DFT results

hexagonal AuTi₄C₂Sb (space group P6̄m2) by PET-OMat-S (machine-learned potential) => ΔEf -0.69 eV/atom
hexagonal SnTi₂N (space group P6₃/mmc), lead substituting for tin (PbSn), 1 in 8 by r2SCAN+SOC => substitution energy E_sub 0.53 eV
tetragonal SnCdNaKS₄ (100) (space group I4̄), 10.5 Å film by HSE06 hybrid DFT => surface energy γ 0.32 J/m^2
rhombohedral Al₃Cu₄ (space group R3̄), neutral hydrogen in an interstitial position (Hᵢ), 28-atom cell, Al-rich by rev-vdW-DF2 (remark: doubtful: it includes the strain energy of another functional's geometry) => E_f 1.36 eV
hexagonal V₅BGe₃ (space group P6₃/mcm) by DFT-LDA => electronic DOS in a window of about ±0.4 eV centered on the Fermi energy 0.764 states/eV per atom
tetragonal SnCs₂Br₄I₂ (100) (space group I4/mmm), 4.0 Å film by HISS => ionization energy 7.27 eV
rhombohedral Mn₃CrZrHf (space group R3m) by DFT-LDA (remark: doubtful: it includes the strain energy of another functional's geometry) => energy of mixing ΔE_mix (reference states: Zr₂CrMn₃ and Hf₂CrMn₃, both in space group R3̄m) 0.895 meV atom⁻¹
orthorhombic aurous iodide (AuI) (space group Cmme), sulfur substituting for iodine (SI), 1 in 16 by r2SCAN+rVV10 (remark: doubtful: the moment doesn't fit the electron count, so bands are partly filled on this k-mesh) => net magnetic moment of the simulation cell (spin only) 0.704 μB, maximum local spin moment 0.337 μB
monoclinic dibarium titanate (Ba₂TiO₄) (space group P2₁/c), antimony substituting for titanium (SbTi), 1 in 4 by GGA-PBEsol => theoretical maximum gap around the Fermi energy 1.634 eV, theoretical gap between the highest occupied and lowest unoccupied levels 0.375 eV
rock salt strontium monosulfide, neutral hydrogen in an interstitial position (Hᵢ), 32-atom cell by MS0 => net magnetic moment of the simulation cell (spin only) 1 μB, maximum local spin moment 0.232 μB
CaC4O4 (space group I41/amd), neutral C vacancy (2-fold site), 36-atom cell, from the pure elements by MACE-MPA-0 (machine-learned potential) => E_f 0.95 eV
monoclinic Zn₅MgSSe₅ (space group Cm), lithium substituting for zinc (LiZn) (site 1 of 5), 1 in 15 by r2SCAN+D3(BJ) (remark: doubtful: it includes the strain energy of another functional's geometry) => substitution energy E_sub 0.33 eV
Chevrel-phase Mo₃S₄, vanadium substituting for molybdenum, 1 in 12 by GGA-PBEsol (remark: doubtful: the moment doesn't fit the electron count, so bands are partly filled on this k-mesh) => theoretical gap between the highest occupied and lowest unoccupied levels 0.000 eV
rhombohedral Ti₂ScLaO₆ (space group R3) by r2SCAN+rVV10 => electronic DOS in a window of about ±0.4 eV centered on the Fermi energy 0.417 states/eV per atom, spin polarization around the Fermi energy 96.86 %, maximum local spin moment 0.952 μB
orthorhombic VTi₅N₃ (space group Cmmm), tantalum substituting for vanadium (Ta_V), 1 in 4 by r2SCAN meta-GGA => a-axis lattice constant 6.978 Å, lattice constant b 20.73 Å, unit cell dimension c 3.008 Å, average distance from the dopant site to its 3 nearest neighbors 2.108 Å, per-atom volume change ΔV/V0 1.087 %
trigonal Ga₂LaSi₂ (101̄1) (space group P3̄m1), 13.0 Å film by HSE06 hybrid DFT => electronic DOS in a window of about ±0.2 eV centered on the Fermi energy 0.249 states/eV per atom